First-principles data

Zr2Rh5InB2 (P4/mbm) | r²SCAN | Zr-4d N(EF) per eV per Zr atom: 0.70 | Rh-4d N(EF) per eV per Rh atom: 0.39 | In-5s N(EF) per eV per In atom: 0.031 | In-5p N(EF) per eV per In atom: 0.13 | B-2p N(EF) per eV per B atom: 0.13
V5Mn6Ge (vanadium manganese germanide) (Cmmm) | r²SCAN | Fermi-level density of states: 0.39 per eV per atom